DFT results

[PBEsol on HSE06 geometries] α-quartz silica (space group No. 154), Ir-for-Si substitution (Ir_{Si}), charge -3, spin 1, about C1 symmetry (remark: the ground state is unsure): N↑ − N↓ summed over all Ir atoms = 1.35 electrons, N↑ − N↓ summed over all O atoms = 0.62 electrons, N↑ − N↓ summed over all Si atoms = 0.03 electrons